Computed values

At the LAK on r2SCAN geometries level, a Ga atom (neighbours O at 1.81, 1.81 and 1.88 Å; nearest metal Zn at 2.54 Å; 3.49 Å from the defect) at an O vacancy holding one H (charge 0; as H on metal; the missing O was bonded to 1 In and 2 Zn; nearest metals Zn at 1.9 Å, In at 2.4 Å, Zn at 2.9 Å, Ga at 3.1 Å and Ga at 3.4 Å) in low-density non-crystalline InGaZnO₄ (mass density 5.24 g/cm³) (remark: a learned potential made the glass; the structure isn't a minimum in HSE06; this form is never the stable one in HSE06) shows a s-like net spin within the atom's PAW radius of 0.047 electrons, a p-orbital spin population in the atom's PAW sphere of 0.099 electrons and a d-orbital spin population in the atom's PAW sphere of 0.018 electrons.